SnGeO4 in F-43m by DFT-PBE => calculated band gap 1.76 eV
SnSi3Ge4 in P3m1, +0.5% biaxial strain in the (11-20) plane by DFT-PBEsol => lattice constant a 4.023 Å, lattice constant c 13.27 Å, density 4.424 g/cm³, mean distance to the nearest neighbour 2.434 Å, shortest distance from Sn to its first shell of neighbours 2.524 Å, longest distance from Sn to its first shell of neighbours 2.593 Å